Ta(NH2)(HF)F adsorbed on (10-11)-oriented ε-TaN terminated by nitrogen atoms by rev-vdW-DF2 → longest N-H bond length within the adsorbate 1.03 Å